First-principles data

formula; space group; system; method; remark; highest-frequency Γ mode without LO–TO splitting [cm⁻¹]
ordered Sc₀.₆In₀.₄N; C2/m, no. 12; -; GGA-PBE; without LO-TO splitting; 560
CuCoTi₂; P2₁/m, no. 11; -; PET-OMat-S (machine-learned potential); without LO-TO splitting; 302
ordered CsBr₀.₅I₀.₅; P4/mmm, no. 123; -; GGA-PBEsol; without LO-TO splitting; 79
titanium orthosilicate (TiSiO₄); I4₁md, no. 109; -; GGA-PBE; without LO-TO splitting; 849
NiPtRu₂; Cm, no. 8; -; MACE-MPA-0 (machine-learned potential); without LO-TO splitting; 198
Zr₂HfCN₂; P3̄m1, no. 164; -; GGA-PBEsol; without LO-TO splitting; 598
Sn₂Ni₃Cu; Immm, no. 71; -; MACE-MPA-0 (machine-learned potential); without LO-TO splitting; 211
ordered Cs₀.₅Na₀.₅F; R3̄m, no. 166; -; GGA-PBE; without LO-TO splitting; 254
PdNiSeTe; P3m1; -; GGA-PBE; without LO-TO splitting; 188
Cu₂Ru₄Ta₃Ti₃; P3̄m1, no. 164; -; GGA-PBE; without LO-TO splitting; 237
MoTaC₂; P6̄m2, no. 187; -; DFT-LDA; without LO-TO splitting; 734
MoWTaTi; Cmm2, no. 35; -; EAM (force field); without LO-TO splitting; 270
graphite (carbon); P6₃/mmc, no. 194; ultrathin sheet, 2 layers; r2SCAN+rVV10; without LO-TO splitting; 1605
LaGeSi; I4̄m2, no. 119; -; GGA-PBE; without LO-TO splitting; 357
YSc2N3; P-3m1; -; PET-OMat-S (machine-learned potential); without LO-TO splitting; 606
Pt2GeSi; Pmc21; -; PET-OMat-S (machine-learned potential); without LO-TO splitting; 369
NiPd; P3̄m1, no. 164; -; MACE-MPA-0 (machine-learned potential); without LO-TO splitting; 262
PtHfSe₄; C2/m, no. 12; -; PET-MAD-S 1.6+D3(BJ) (machine-learned potential); without LO-TO splitting; 227
Li2FeCoO4; C2/m; -; MACE-MPA-0 (machine-learned potential); without LO-TO splitting; 507
ordered NiSe₀.₅Te₀.₅; P4mm, no. 99; -; PBE+D3(BJ); without LO-TO splitting; 257
Mn2Fe3; C2/m; -; SevenNet-0 (machine-learned potential); without LO-TO splitting; 287
TiSiN₂O; Cc, no. 9; -; SevenNet-l3i5 (machine-learned potential); without LO-TO splitting; 932
CuAgBr₂; R3m, no. 160; -; PET-MAD-S 1.6 (machine-learned potential); without LO-TO splitting; 172
MoTa₅C₆; C2/m, no. 12; -; PET-OMat-S (machine-learned potential); without LO-TO splitting; 673
Mg5Zn2O7; C2/m; -; MACE-MPA-0 (machine-learned potential); without LO-TO splitting; 546
Al₃Cu₄; R3̄m, no. 166; -; MACE-MPA-0 (machine-learned potential); without LO-TO splitting; 289
Al5P4As; Imm2; -; PET-OMAD-S (machine-learned potential); without LO-TO splitting; 439
GeSn2N4; P21/m; -; GGA-PBEsol; without LO-TO splitting; 832
RuPbO₄; P4̄2₁m, no. 113; -; MACE-MPA-0 (machine-learned potential); without LO-TO splitting; 573
ordered Hf₀.₂Zr₀.₈O₂; I4/m, no. 87; -; MACE-MPA-0 (machine-learned potential); without LO-TO splitting; 628
TlCsP₂S₆; Imm2, no. 44; -; GGA-PBEsol; without LO-TO splitting; 636
Ni₃Pd₂; C2/m, no. 12; -; MACE-MPA-0 (machine-learned potential); without LO-TO splitting; 236